Calculated properties

- vonsenite (Fe3O2(BO3)): r2SCAN+U bulk modulus 173 GPa
- Mg2TiGa (P4/mmm, #123): r2SCAN meta-GGA bulk modulus 70 GPa
- Sr3Zn2Si4 (C2/m, #12): r2SCAN meta-GGA bulk modulus 59 GPa
- Al9Si2O16(BO3) (Cm, #8): r2SCAN meta-GGA bulk modulus 173 GPa
- Y5TiN6 (C2/m, #12): r2SCAN meta-GGA bulk modulus 182 GPa
- C6H8MnO4 (C2/c, #15): r2SCAN+rVV10 bulk modulus 29 GPa
- Ba5Zn (C2/m, #12): r2SCAN meta-GGA bulk modulus 10 GPa
- TiPt3Zn2 (P4/mmm, #123): r2SCAN meta-GGA bulk modulus 199 GPa
- Sc2InC (P63/mmc): r2SCAN meta-GGA bulk modulus 90 GPa
- La6Bi2Sb3Se (C2/m, #12): r2SCAN+rVV10 bulk modulus 58 GPa
- Sc2ZrP2 (P4/mbm): r2SCAN meta-GGA bulk modulus 108 GPa
- cubic double perovskite Sr2AlNbO6: r2SCAN meta-GGA bulk modulus 184 GPa
- ScNi4Ir (F-43m, #216): r2SCAN meta-GGA bulk modulus 204 GPa
- FeCoPd4 (C2/m, #12): r2SCAN meta-GGA bulk modulus 180 GPa
- Ca2Bi2Se5 (P-3m1, #164): r2SCAN+rVV10 bulk modulus 38 GPa
- CuBi (Pmma, #51): r2SCAN+rVV10 bulk modulus 48 GPa